[a mean-field microkinetic model on RPBE//rev-vdW-DF2 (worse than guessing on published processes)] thermal ALD of WSi2 on Si-terminated tetragonal WSi2(112) using WOCl4 and then SiH2I2, doses: 10 Pa for 2 s then 100 Pa for 10 s, with 5 s purges (remark: this model missed its lab check; some by-products' volatility is assumed; saturation is unsure, as dense layers rebuild the surface; no growth of WSi2, with solid SiO2 favoured; that may be false, as this functional puts deposition too far uphill; not yet steady): net Si growth per cycle at 300 °C = -0.061 atoms/nm², net W growth per cycle at 300 °C = 0.023 atoms/nm²
[a mean-field microkinetic model on rev-vdW-DF2 (worse than guessing on published processes)] thermally activated atomic layer deposition of TaSi2 on the Si termination of TaSi2(10-12) by alternating exposure to Ta[N(CH3)2]5 and then SiH2I2, doses: 10 Pa for 2 s then 100 Pa for 10 s, with 5 s purges (remark: this model missed its lab check; the model has no sink for the precursor's carbon, so any that stays limits growth; saturation is unsure, as dense layers rebuild the surface; no growth of TaSi2, with solid SiC favoured; that may be false, as this functional puts deposition too far uphill; not yet steady): net Si growth per cycle at 400 °C = 0.012 atoms/nm², net Ta growth per cycle at 400 °C = 0.0061 atoms/nm²
[a mean-field microkinetic model on r2SCAN+rVV10//rev-vdW-DF2 (worse than guessing on published processes)] TiSi2 growth on the Si-terminated (111) surface of C54-phase TiSi2 by thermal ALD (Ti(C6H6)2 first, SiH3CH3 second), doses: 10 Pa for 2 s then 100 Pa for 10 s, with 5 s purges (remark: this model missed its lab check; the model has no sink for the precursor's carbon, so any that stays limits growth; saturation is unsure, as dense layers rebuild the surface; no growth of TiSi2, with solid SiC favoured; that may be false, as this functional puts deposition too far uphill; not yet steady): net Si growth per cycle at 200 °C = 0.0060 atoms/nm², net Ti growth per cycle at 200 °C = 0.00 atoms/nm²